First-principles data

DFT-r2SCAN gives neutral magnesium on the aluminum site (MgAl) (8-fold site) in SrMgInAl₂ [Imm2] (25-atom cell, from the pure elements) a formation enthalpy of 0.2 eV.
PET-OMat-S (machine-learned potential) predicts that a neutral P-on-Sb antisite in InAlPSb [P3m1] (36-atom cell, from the pure elements) has a formation enthalpy of -0.8 eV.
DFT-HSE06 predicts that neutral niobium on the magnesium site (NbMg) in MgNb₂S₄ [Pnnm] (28-atom cell, from the pure elements) (remark: doubtful: it includes the strain energy of another functional's geometry) has a formation enthalpy of 1.7 eV.
MACE-MPA-0 (machine-learned potential) predicts that a neutral La vacancy in LaYPd2 [P4/mmm] (32-atom cell, from the pure elements) has a formation enthalpy of 1.3 eV.
DFT-r2SCAN gives a neutral Al-on-Ga antisite in InGa2Al5N8 [C222] (32-atom cell, from the pure elements) a formation enthalpy of -2.0 eV.
DFT-PBEsol predicts that a neutral ruthenium vacancy defect (VRu) (next to 6 Ru, 7 Sc and 1 Ti) in Sc₅TiRu₆ [Cmmm] (36-atom cell, from the pure elements) has a formation enthalpy of 1.4 eV.
DFT-r2SCAN predicts that a neutral tin vacancy defect (VSn) (4-fold site) in Sr₂Rh₄Sn₃Bi [P4̄m2] (30-atom cell, from the pure elements) has a formation enthalpy of 1.7 eV.
SevenNet-l3i5 (machine-learned potential) predicts that neutral titanium on the yttrium site (TiY) in Mg₆YTi [P4/mmm] (32-atom cell, from the pure elements) has a formation enthalpy of 0.9 eV.